{"compound": "Li2Ga2GeS6", "space_group": "Fdd2", "method": "DFT (r2SCAN)", "enthalpy of formation [eV/atom]": -0.9}
{"compound": "Pt2Cd", "space_group": "I4_1/amd, no. 141", "system": "(001) slab", "method": "RPBE", "work function φ [eV]": 4.5}
{"compound": "stannite Cu2ZnSiS4", "space_group": "I-42m", "method": "r2SCAN+rVV10", "enthalpy of formation [eV/atom]": -0.7}
{"compound": "SrB6", "space_group": "Pm-3m", "system": "(111) surface", "method": "DFT (r2SCAN)", "work function φ [eV]": 4.3, "experiment": "SrB6 (Pm-3m): work function = 2.7 eV (effective Richardson value, thermionic emission)"}
{"compound": "Y2O2Te", "space_group": "I4/mmm, no. 139", "method": "hybrid DFT (HSE06)", "theoretical lowest direct bandgap [eV]": 3.04, "theoretical Eg^SOC [eV]": 1.62, "crystal density [g/cm³]": 5.87, "formation energy with respect to competing phases [meV atom⁻¹]": -102}
{"compound": "Sr16MnV7O32", "space_group": "C2/m, no. 12", "method": "r2SCAN+U", "crystal density [g/cm³]": 5.21, "formation energy with respect to competing phases [meV atom⁻¹]": 9}
{"compound": "calcite-type InBO3", "method": "DFT (r2SCAN)", "fully quasi-harmonic mean linear thermal expansivity at T = 300 K computed with r2SCAN [ppm/K]": 5.0, "fraction of the positive contribution to thermal expansion canceled by modes with negative Grüneisen parameters at 300 K (r2SCAN) [%]": 0.00, "lowest principal thermal expansivity at 300 K from r²SCAN [ppm/K]": 1.2, "largest principal thermal expansion coefficient at 300 K calculated with r2SCAN [ppm/K]": 12.3}
{"compound": "Tb4P3S", "space_group": "I4/mmm", "method": "r2SCAN+rVV10", "remark": "100% if the elements aren't told apart", "percentage area of the main crystallographic form in the equilibrium habit [%]": 67}
{"compound": "AlSiSe", "space_group": "R-3m, no. 166", "method": "DFT (r2SCAN)", "average volume per atom [Å³ per atom]": 24}
{"compound": "Ga8O5(BO4)(BO3)3", "space_group": "Cm", "method": "hybrid DFT (HSE06)", "theoretical lowest direct bandgap [eV]": 4.80, "theoretical Eg^SOC [eV]": 4.78, "experiment": "Ga8O5(BO4)(BO3)3 (C2/m): band gap = 4.46 eV (powder, sol-gel synthesis), band gap = 4.46 eV (powder, hydrothermal synthesis)"}
{"compound": "AgZnGaTe3", "space_group": "Cm, no. 8", "method": "hybrid DFT (HSE06)", "theoretical lowest direct bandgap [eV]": 0.98}
{"compound": "VFeSb", "space_group": "F-43m", "method": "DFT (r2SCAN)", "crystal density [g/cm³]": 7.56, "formation energy with respect to competing phases [meV atom⁻¹]": 66, "energy of cohesion [eV/atom]": 4.09, "DOS at EF [per eV per atom]": 0.22}